Crystal, Space group, Case, Method, Remark, Calculated Eg [eV], expt.
lanthanum rhodium iridium arsenide (La2Rh4IrAs3), P-4m2, -, DFT-LDA, -, 0.00, -
titanium niobium carbide (TiNbC), R3m, -, r2SCAN meta-GGA, -, 0.00, -
Rb4OsO4, C2/m, -, GW (G₀W₀@r2SCAN), -, 2.60, -
rubidium zirconium titanium arsenide (Rb4ZrTiAs4), I222, -, r2SCAN meta-GGA, -, 0.73, -
cadmium tin chloride (CdSnCl6), P312, -, N12-SX, -, 2.80, -
Mg2Sn5S5Se2, R3m, -2.4% (10-10) biaxial strain, HISS, -, 0.00, -
lead tin zinc telluride (PbSn2ZnTe4), Pmm2, pressurized to 1.5 GPa, HSE06 hybrid DFT, -, 0.00, -
PtAg, Pmmn, -, mBEEF, -, 0.00, -
scandium tin nitride (ScSn2N3), P-3m1, -, AM05, -, 0.00, -
C6H4Br2S, P2_1/c, pressurized to 1.5 GPa, PBEsol+D3(BJ), -, 2.54, -
Si2CO6, C2, +0.5% (001) biaxial strain, HSE06 hybrid DFT, -, 8.13, -
yttrium bismuth oxide (Y2BiO2), I4/mmm, -, WC, -, 0.00, "band gap 0 eV (a metal, no gap)"
HfNi2Al5, I4/mmm, -, HSE12s, -, 0.00, -
Mg-Ir-Ga compound Mg2Ir2Ga3, C2/m, -2.4% (001) biaxial strain, mBEEF, -, 0.00, -
rock-salt BaO, Fm-3m, +4.5% shear strain between [001] and [110], sX-LDA, -, 2.83, "unstrained BaO (rocksalt, Fm-3m): band gap 4.0 eV"
Hf2CSe MAX phase, -, +1.6% (0001) biaxial strain, WC, -, 0.00, -
Co5AlCu, I4mm, +0.8% biaxial strain in the (001) plane, HSE06 hybrid DFT, doubtful: the cell isn't fully relaxed, 0.00, -
AgAlGeO4, C2, -, HSE06 hybrid DFT, -, 2.96, -
In4GaSb2As3, Cm, -1% (100) biaxial strain, r2SCAN meta-GGA, -, 0.00, -
W-Pd compound WPd3, Pm-3n, keeping the WNi3 lattice, r2SCAN meta-GGA, -, 0.00, -
barium vanadium oxide (BaV3O8), C2/m, keeping the CaV3O8 lattice, HSE06 hybrid DFT, -, 2.40, -
Sc6SnGeSe4, C2/m, -, HSEsol, -, 0.00, -
magnesium mercury beryllium telluride (MgHgBe2Te4), R3m, -, HSE06 hybrid DFT, -, 1.67, -
C9H3BCl4F2N2, P-1, pressurized to 3 GPa, DFT-LDA, -, 1.38, -